formula, symmetry, case, theory, remark, result
AuCuTlRbI₄, "C2, monoclinic", -0.5% uniaxial strain along [100], PET-OMat-S (machine-learned potential), -, "energy difference ΔE with respect to the unstrained lattice 0.037 meV/atom; uniaxial stress (+ tensile, − compressive) -0.057 GPa"
Ga₆In₂Se₇S, "P3m1, trigonal", +0.5% biaxial strain in the (0001) plane, rVV10, doubtful: the gap is so narrow that the bands may be crossed or inverted, calculated bandgap 0.11 eV